Calculated properties

alpha-Al2O3 (R-3c), Hf on Al's site next to interstitial O, charge +1; r2SCAN meta-GGA; Bader charge of O (one atom 3.3 Å from the defect's centre): -1.67 e; Bader charge of O (one atom 3.4 Å from the defect's centre): -1.67 e; Bader charge of Al (one atom 3.7 Å from the defect's centre): 2.51 e; Bader charge of O (one atom 3.7 Å from the defect's centre): -1.67 e; Bader charge of O (one atom 3.8 Å from the defect's centre): -1.67 e
α-quartz germania, Ge vacancy defect adjacent to a substitutional Hf impurity at the Ge site, charge 0, atom: O with 1 Ge at 1.72 Å and 1 Hf at 2.01 Å, 2.0 Å from the defect; r2SCAN meta-GGA; Bader charge of O (ground state): -1.27 e; change in the Bader charge of O (from the perfect crystal): -0.01 e
(101) surface of α-cristobalite SiO$_2$ with a single-silanol density of 4.9 nm⁻², surface O atom (bonded to Si, and to W of the adsorbate; 0.4 Å below the adsorbate-free surface's top heavy atom) beside the adsorbed product of the step O-WCl3(OH)* + H2O → O-WCl2(OH)2* + HCl (earlier: WCl5 binds at O-H and loses Cl as HCl, then H2O replaces the grafted group's Cl with OH, releasing HCl), adsorbed at a surface density of 0.61 × 10¹⁴ per cm²; r²SCAN on r²SCAN+rVV10 geometries (remark: the product may have lower forms); Bader charge of O (ground state): -1.35 e; Bader charge of O (with the core hole, counting its charge): -0.82 e
fluorinated monoclinic HfO$_2$(001) surface with 7.6 bridging F atoms per nm², surface O atom (bonded to 2 Hf, and to Si of the adsorbate; 0.1 Å below the adsorbate-free surface's top heavy atom) beside reacted SiF4 (split into F3Si (on Hf and O) and F (on Hf)), adsorbed at a surface density of 0.95 × 10¹⁴ per cm²; r²SCAN on r²SCAN+rVV10 geometries (remark: one of several forms of this termination; the surface is metastable, as it has a lower form; other products may be lower); Bader charge of O (ground state): -1.48 e; Bader charge of O (with the core hole, counting its charge): -0.86 e
monoclinic zirconium dioxide (P2$_1$/c), O vacancy defect adjacent to a substitutional Y impurity at the Zr site, q = -1, 3-fold coordinated O site, host O–Zr bond lengths 2.05–2.16 Å; r2SCAN meta-GGA (remark: the vacancy's electrons may be shared out unevenly); Bader charge of O (one atom 2.2 Å from the defect's centre): -1.39 e; Bader charge of O (one atom 2.3 Å from the defect's centre): -1.33 e; Bader charge of O (one atom 2.4 Å from the defect's centre): -1.33 e; Bader charge of O (one atom 2.7 Å from the defect's centre): -1.38 e; Bader charge of Zr (one atom 2.7 Å from the defect's centre): 2.15 e; Bader charge of O (one atom 2.9 Å from the defect's centre): -1.37 e